DFT results

Compound, System, Functional, Remark, Isotropic ⁹¹Zr hyperfine coupling a [MHz]
monoclinic ZrO₂, "Cl_O-Ca_Zr pair, charge 0, spin 1/2, on the O site with 3 Zr at a mean 2.09 Å, about C1 symmetry, nucleus: Zr with 7 O at 2.05 to 2.25 Å, 4.5 Å from the atom with the most spin", HSE06, this charge is never the stable one; the isotropic part is numerically unsure by about 3 MHz; the isotropic part lacks core polarization, -6.03